Simulation summary

A Zn atom (bonded to 4 O at 1.88 to 2.09 Å) in amorphous InGaZnO4 cooled from the melt at 270 K/ps (defect-free, quenched sample 8) was studied in DFT-r2SCAN (remark: such values missed their lab check; a learned potential made the glass), where its quadrupole coupling C_Q of ⁶⁷Zn equals -26.5 MHz and its field-gradient asymmetry η equals 0.45.